{"compound": "CsCl-type HfRh", "system": "(111) surface plane, terminated by half a layer of Hf, with Rh beneath", "method": "r2SCAN", "surface energy per unit area [J/m²]": 1.84}
{"compound": "CaPb2UO6", "space_group": "P21/c", "system": "(001) surface plane, PbO-terminated, with O beneath", "method": "r2SCAN", "surface energy per unit area [J/m²]": 0.60}
{"compound": "LiMg2Tl", "space_group": "Fm-3m", "system": "(110) surface plane, LiMg2Tl-terminated, with LiMg2Tl beneath", "method": "r2SCAN", "surface energy per unit area [J/m²]": 0.56}
{"compound": "beta′-CuZn", "system": "(100) surface plane, terminated by half a layer of Zn, with Cu beneath", "method": "r2SCAN", "surface energy per unit area [J/m²]": 1.73}
{"compound": "Ba3Nb2O2(PO4)4", "space_group": "P-1", "system": "(001) surface plane, O-terminated, with BaO beneath", "method": "r2SCAN", "surface energy per unit area [J/m²]": 0.42}
{"compound": "TiSe", "space_group": "Pnma", "system": "(001) surface plane, Se-terminated, with Ti beneath", "method": "r2SCAN", "surface energy per unit area [J/m²]": 0.98}
{"compound": "Bi2S3", "space_group": "C2/m", "system": "(20-1) surface plane, S-terminated, with S and 2 Bi beneath", "method": "r²SCAN+rVV10", "surface energy per unit area [J/m²]": 0.31}
{"compound": "NbVO4", "space_group": "C2/m", "system": "(010) surface plane, NbVO4-terminated, with NbVO4 beneath", "method": "r²SCAN+U", "surface energy per unit area [J/m²]": 1.00}
{"compound": "CrThS3", "space_group": "Pnma", "system": "(100) surface plane, terminated by 2 S, with Th and S beneath", "method": "r2SCAN", "surface energy per unit area [J/m²]": 0.80}
{"compound": "NbMo4", "space_group": "C2/m", "system": "(40-1) surface plane, NbMo4-terminated, with NbMo4 beneath", "method": "r2SCAN", "surface energy per unit area [J/m²]": 2.91}
{"compound": "Lu2Si2O7", "space_group": "P21/c", "system": "(011) surface plane, O-terminated, with Lu, O and O beneath", "method": "r2SCAN", "surface energy per unit area [J/m²]": 1.36}
{"compound": "CaCu5-type YCu5", "system": "(10-11) surface plane, terminated by half a layer of Cu, with Cu and YCu2 beneath", "method": "r2SCAN", "surface energy per unit area [J/m²]": 1.65}
{"compound": "Pb6S5", "space_group": "C2/m", "system": "(10-1) surface, ending in Pb6S5 over Pb6S5", "method": "r²SCAN+rVV10", "surface energy per unit area [J/m²]": 0.34}
{"compound": "CsUVO6", "space_group": "P21/c", "system": "(100) surface, ending in Cs over O", "method": "r2SCAN", "surface energy per unit area [J/m²]": 0.29}
{"compound": "Ni2Pt3Zn", "space_group": "P4/mmm", "system": "(001) surface plane, terminated by half a layer of Zn, with Pt beneath", "method": "r2SCAN", "surface energy per unit area [J/m²]": 1.84}
{"compound": "YPd", "space_group": "Cmcm", "system": "(110) surface plane, Pd-terminated, with Y beneath", "method": "r2SCAN", "surface energy per unit area [J/m²]": 1.32}
{"compound": "CuC4N2H4Cl2", "space_group": "C2/m", "system": "(001) surface, ending in Cl over 2 H", "method": "r²SCAN+rVV10", "surface energy per unit area [J/m²]": 0.26}
{"compound": "Cu2CdSiSe2S2", "space_group": "C2", "system": "(101) surface plane, Cu2CdSiSe2S2-terminated, with Cu2CdSiSe2S2 beneath", "method": "r2SCAN", "surface energy per unit area [J/m²]": 0.48}
{"compound": "CrB-type VB", "space_group": "Cmcm", "system": "(001) surface, ending in VB over VB", "method": "r2SCAN", "surface energy per unit area [J/m²]": 4.08}
{"compound": "orthorhombic MnNiGe", "space_group": "Pnma", "system": "(100) surface plane, Mn-terminated, with Ni beneath", "method": "r2SCAN", "surface energy per unit area [J/m²]": 1.42}
{"compound": "Ni3Ir2", "space_group": "R-3m", "system": "(10-11) surface plane, terminated by half a layer of Ni, with Ni and Ir beneath", "method": "r2SCAN", "surface energy per unit area [J/m²]": 2.60}
{"compound": "Gd2HfO5", "space_group": "Cmcm", "system": "(100) surface plane, Gd2HfO5-terminated, with Gd2HfO5 beneath", "method": "r2SCAN", "surface energy per unit area [J/m²]": 0.89}
{"compound": "CaAgF3", "space_group": "Pnma", "system": "(010) surface plane, terminated by half a layer of AgF, with F beneath", "method": "r2SCAN", "surface energy per unit area [J/m²]": 0.62}
{"compound": "CaCu5", "space_group": "P6/mmm", "system": "(10-11) surface plane, terminated by half a layer of Cu, with Cu and CaCu2 beneath", "method": "r2SCAN", "surface energy per unit area [J/m²]": 1.46}
{"compound": "Dy4B4O11F2", "space_group": "C2/c", "system": "(001) surface plane, B-terminated, with O and O beneath", "method": "r2SCAN", "surface energy per unit area [J/m²]": 0.89}
{"compound": "KClO3", "space_group": "Pnma", "system": "(011) surface plane, O-terminated, with K beneath", "method": "r2SCAN", "surface energy per unit area [J/m²]": 0.14}
{"compound": "BaPdF4", "space_group": "I4/mcm", "system": "(112) surface plane, F-terminated, with 2 F beneath", "method": "r2SCAN", "surface energy per unit area [J/m²]": 0.67}
{"compound": "brookite TiO2", "system": "(001) surface plane, O-terminated, with O and Ti beneath", "method": "r2SCAN", "surface energy per unit area [J/m²]": 1.09, "measured": "TiO2 (brookite, Pbca): mean surface energy 1 J/m² (calorimetry)"}
{"compound": "ThIr2Si2", "space_group": "P4/nmm", "system": "(100) surface plane, ThIr2Si2-terminated, with ThIr2Si2 beneath", "method": "r2SCAN", "surface energy per unit area [J/m²]": 1.81}
{"compound": "Mg2Au", "space_group": "Pnma", "system": "(001) surface plane, Mg-terminated, with Au beneath", "method": "r2SCAN", "surface energy per unit area [J/m²]": 1.00}
{"compound": "Ca3Cu2Zn2As4", "space_group": "P-3m1", "system": "(01-13) surface plane, Zn-terminated, with As beneath", "method": "r2SCAN", "surface energy per unit area [J/m²]": 0.77}
{"compound": "SrV2O(PO4)2", "space_group": "Pnma", "system": "(100) surface plane, Sr-terminated, with O, half a layer of O and P beneath", "method": "r²SCAN+U", "surface energy per unit area [J/m²]": 1.43}